DFT results

[r2SCAN on HSE06 geometries] wurtzite AlN in P63mc, Y on Al's site next to Zn on Al's site, charge 0, spin 1/2, about Cs symmetry, nucleus: Y with 5 N at 2.14 to 2.82 Å, part of the defect, 2.17 Å from the atom with the most spin (remark: the isotropic part lacks core polarization): isotropic ⁸⁹Y hyperfine coupling a = -5.22 MHz, axial ⁸⁹Y hyperfine coupling b (A∥ = a + 2b) = -8.48 MHz
[HSE] HfO2 in Pca21, Y on Hf's site next to Y on Hf's site, charge -1, spin 1/2, about C1 symmetry, nucleus: Y with 8 O at 2.15 to 3.02 Å, part of the defect, 2.38 Å from the atom with the most spin (remark: this charge is never the stable one; the electron may be partly the host's own; the isotropic part lacks core polarization): isotropic ⁸⁹Y hyperfine coupling a = 1.31 MHz, axial ⁸⁹Y hyperfine coupling b (A∥ = a + 2b) = -0.54 MHz
[DD-PBE0 on HSE06 geometries] cubic Y2O3, Zr_Y–Zr_Y center, charge -1, spin 1/2, on the Y site with 6 O at a mean 2.28 Å and the Y site with 6 O at a mean 2.28 Å, about C1 symmetry, nucleus: Y with 6 O at 2.25 to 2.36 Å, 3.76 Å from the atom with the most spin (remark: hardly checked against measurements for such a metal; the isotropic part lacks core polarization): isotropic ⁸⁹Y hyperfine coupling a = -2.69 MHz, axial ⁸⁹Y hyperfine coupling b (A∥ = a + 2b) = -1.39 MHz